DFT results

According to r²SCAN, Mg2Pd3O8 (C2/m) (at T = 300 K) has a κ_L of 30 W m-1 K-1, a lattice contribution to thermal conductivity in the isotopically pure limit of 31 W m-1 K-1, a lattice thermal conductivity including grain-boundary scattering (100 nm grains) of 14 W m-1 K-1, a phonon thermal diffusivity of 11 mm²/s, a volumetric heat capacity at constant volume of 2.65 MJ/(m³ K) and a C_v-weighted anharmonic phonon linewidth as % of frequency of 0.83.
At the r²SCAN level, ordered MgSe0.5S0.5 (P-4m2) (at T = 300 K) shows a κ_L of 20 W m-1 K-1, a lattice contribution to thermal conductivity in the isotopically pure limit of 22 W m-1 K-1, a lattice thermal conductivity including grain-boundary scattering (100 nm grains) of 10 W m-1 K-1, a phonon thermal diffusivity of 13 mm²/s, a volumetric heat capacity at constant volume of 1.52 MJ/(m³ K) and a C_v-weighted anharmonic phonon linewidth as % of frequency of 0.71.